Simulation summary

Task: estimate the DFT-r2SCAN result for a Rh substitutional on B in boron nitride (F-43m, #216) (remark: the spin is unsure).
Answer: Rh site-projected magnetic moment inside the PAW augmentation sphere, defect charge -2 1.13 μ_B